Simulation summary

[DFT-r2SCAN] InPO4 (No. 141): formation energy = -2.21 eV per atom
[vdW-DF3-opt1] Ag2AsPN4 (No. 82): formation energy = 0.14 eV per atom
[TPSS] Cu2Mg3Sr (No. 191) (remark: doubtful: it includes the strain energy of another functional's geometry): formation energy = 0.00 eV per atom
[r2SCAN+rVV10] InCuSn2 (No. 123): formation energy = 0.29 eV per atom
[DFT-r2SCAN] TiTlAu2AgS4 (No. 111): formation energy = -0.57 eV per atom
[MS1] NbTaCN (No. 186): formation energy = -0.76 eV per atom
[SOGGA] Na2SCl4IBr (I4) (remark: doubtful: it includes the strain energy of another functional's geometry): formation energy = -0.86 eV per atom
[DFT-r2SCAN] Nb3Ta2CN4 (No. 156): formation energy = -1.14 eV per atom
[LAK] WV2O8 (No. 8) (remark: doubtful: it includes the strain energy of another functional's geometry): formation energy = -2.49 eV per atom
[DFT-PBEsol] PdRb2OSe (No. 44): formation energy = -0.88 eV per atom
[r2SCAN+SOC] W2NbC2 (No. 166): formation energy = -0.25 eV per atom
[WC] TiZrBSe (No. 187) (remark: doubtful: it includes the strain energy of another functional's geometry): formation energy = -1.04 eV per atom